Calculated properties

Task: estimate the PBE result for a (110)-oriented surface of Co-Ni-Al compound CoNiAl$_2$ [P4/mmm] (d$_{slab}$ = 8.2 Å).
Answer: N(E) within ~0.2 eV of E$_F$ 0.541 states/eV per atom, electron spin polarization in an energy window around E$_F$ 8.40 % and maximum site-projected spin moment 0.360 μ_B

Task: estimate the PBEsol result for a (001)-oriented B27 SiTi surface (d$_{slab}$ = 12.5 Å).
Answer: N(E) within ~0.2 eV of E$_F$ 0.801 states/eV per atom

Task: estimate the r2SCAN result for GaLi$_2$PTe [P4/mmm].
Answer: N(E) within ~0.2 eV of E$_F$ 0.246 states/eV per atom

Q: What does PBEsol give for the Hf-Zr compound HfZr$_3$ [P6$_3$/mmc]?
A: The N(E) within ~0.2 eV of E$_F$ is 0.933 states/eV per atom.

Task: estimate the PW91 result for a (001)-oriented surface of tungsten gallium sulfide (W$_4$GaS$_8$) [F$\bar{4}$3m] (d$_{slab}$ = 9.8 Å).
Answer: N(E) within ~0.2 eV of E$_F$ 0.360 states/eV per atom

Q: What does PBEsol give for a (100)-oriented orthorhombic Cu$_2$GeSe$_3$ surface [Imm2] (d$_{slab}$ = 6.0 Å)?
A: The N(E) within ~0.2 eV of E$_F$ is 0.478 states/eV per atom.

Q: What does PBEsol give for the (10-10) surface of MgScPtSi [P63mc] (3.7 Å film)?
A: The N(E) within ~0.2 eV of E$_F$ is 1.083 states/eV per atom.

Q: What does PBE give for the (010) surface of NbW2 [Fmmm] (11.4 Å film)?
A: The N(E) within ~0.2 eV of E$_F$ is 0.711 states/eV per atom.

Task: estimate the PBEsol result for a (100)-oriented surface of Fe-Co compound Fe$_4$Co [C2/m] (d$_{slab}$ = 10.4 Å) (remark: doubtful).
Answer: N(E) within ~0.2 eV of E$_F$ 1.862 states/eV per atom

Task: estimate the r2SCAN result for a (0001) film of Fe3Sn (about 8 Å thick, with Ga for the outermost Sn).
Answer: N(E) within ~0.2 eV of E$_F$ 0.773 states/eV per atom, electron spin polarization in an energy window around E$_F$ -52.58 % and maximum site-projected spin moment 2.880 μ_B

Task: estimate the PBEsol result for a (10$\bar{1}$0)-oriented hcp Ru surface [P6$_3$/mmc] (d$_{slab}$ = 7.0 Å).
Answer: N(E) within ~0.2 eV of E$_F$ 1.381 states/eV per atom

Q: What does PBE+D3(BJ) give for a free-standing 2D crystal of NbS$_2$Se$_2$W [Cm] (3L)?
A: The N(E) within ~0.2 eV of E$_F$ is 0.537 states/eV per atom.

Q: What does r2SCAN give for the Co-Ni-Cu compound CoNiCu [Imm2]?
A: The N(E) within ~0.2 eV of E$_F$ is 0.945 states/eV per atom, the avg. Fermi velocity v$_F$ is 2.947 10⁵ m/s, the electron spin polarization in an energy window around E$_F$ is -70.16 % and the maximum site-projected spin moment is 1.922 μ_B.

Q: What does LDA give for the (10-10) surface of WAl5 [P6322] (12.8 Å film)?
A: The N(E) within ~0.2 eV of E$_F$ is 0.358 states/eV per atom.

Q: What does r2SCAN give for 2H-NbS$_2$?
A: The N(E) within ~0.2 eV of E$_F$ is 0.843 states/eV per atom.

Task: estimate the LDA result for the Pt-Cu-Al compound PtCuAl$_3$ [P3m1].
Answer: N(E) within ~0.2 eV of E$_F$ 0.198 states/eV per atom

Task: estimate the r2SCAN result for NiAg2Cu3 [C2/m].
Answer: N(E) within ~0.2 eV of E$_F$ 0.418 states/eV per atom

Task: estimate the PBE result for ThCr2Si2-type Co$_2$ScSi$_2$.
Answer: N(E) within ~0.2 eV of E$_F$ 0.498 states/eV per atom

Q: What does r²SCAN+SOC give for a (110)-oriented film of lanthanum selenide (LaSe) (about 8 Å thick, with yttrium in place of the outermost lanthanum)?
A: The N(E) within ~0.2 eV of E$_F$ is 0.538 states/eV per atom.

Q: What does PBE give for iridium palladium silicide (IrPdSi$_2$) [Pmn2$_1$]?
A: The N(E) within ~0.2 eV of E$_F$ is 0.184 states/eV per atom.

Task: estimate the r2SCAN result for a (001)-oriented film of scandium selenide (ScSe) (about 8 Å thick, with lead in place of the outermost scandium).
Answer: N(E) within ~0.2 eV of E$_F$ 0.518 states/eV per atom

Q: What does revPBE give for a (010)-oriented surface of W-Mo compound W$_4$Mo [Fmmm] (d$_{slab}$ = 6.7 Å)?
A: The N(E) within ~0.2 eV of E$_F$ is 0.918 states/eV per atom.

Q: What does WC give for a (100)-oriented GeSi$_3$TiV surface [C2] (d$_{slab}$ = 8.3 Å)?
A: The N(E) within ~0.2 eV of E$_F$ is 0.647 states/eV per atom.

Q: What does r²SCAN+rVV10 give for thorium antimonide (ThSb$_2$) [P4/nmm]?
A: The N(E) within ~0.2 eV of E$_F$ is 0.372 states/eV per atom.